hybrid DFT (HSE06) gives CdHg2Se2Te (Cmc21) a calculated minimum direct band gap of 0.459 eV. DFT-PBEsol predicts that Sn$_{3}$Pd$_{2}$ (P$\bar{3}$m1) (on the lattice of Pd2Ga3) (remark: without LO-TO splitting) has a highest phonon wavenumber at q = 0 (without LO–TO splitting) of 275 cm⁻¹.